DFT results

At the DFT-PBEsol level, CaTaIr (P4/nmm) shows a bulk modulus of 89 GPa.
At the DFT (LDA) level, Br6SeTl2 (I4/m, no. 87) shows a bulk modulus of 27 GPa.
According to MACE-MPA-0 (machine-learned potential), Ag2TeY2 (P-6m2, no. 187) has a bulk modulus of 59 GPa.
According to DFT-HSE06, MoRu2Zr3 (P4/mmm, no. 123) has a bulk modulus of 186 GPa.
At the DFT-PBEsol level, NbTi3N4 (Pmmm) shows a bulk modulus of 309 GPa.
At the DFT-HSE06 level, In2Rh (Fm-3m, no. 225) shows a bulk modulus of 105 GPa.
At the DFT-PBEsol level, AlNO4 (I-4, no. 82) shows a bulk modulus of 51 GPa.
According to DFT-PBEsol, CN2Ta2V4 (C2, no. 5) has a bulk modulus of 281 GPa.
According to DFT-PBEsol, InMg2NaS2Se2 (Fmm2, no. 42) has a bulk modulus of 42 GPa.
According to SevenNet-l3i5+D3(BJ) (machine-learned potential), Ag3LiSe4Zr (P-43m, no. 215) has a bulk modulus of 34 GPa.
According to DFT-PBEsol, MoNV2 (C2/m, no. 12) has a bulk modulus of 261 GPa.
According to MACE-MPA-0 (machine-learned potential), Ta2NbMn3Co3Ga3 (Imm2) has a bulk modulus of 195 GPa.
According to DFT-PBEsol, P4TaV2W (Fmm2, no. 42) has a bulk modulus of 210 GPa.
According to DFT (LDA), MgWF6 (Fm-3m) has a bulk modulus of 99 GPa.
At the DFT-HSE06 level, Ge2NbTiY2 (P-4m2, no. 115) shows a bulk modulus of 102 GPa.
At the PET-OMat-S (machine-learned potential) level, Au3Mg2Ni (R-3m, no. 166) shows a bulk modulus of 107 GPa.